- BiSb3Te6, 2D slab: PBE+D3(BJ) conduction band minimum below the vacuum level 4.29 eV
- GaTe (gallium telluride), 2D slab: rev-vdW-DF2 conduction band minimum below the vacuum level 3.98 eV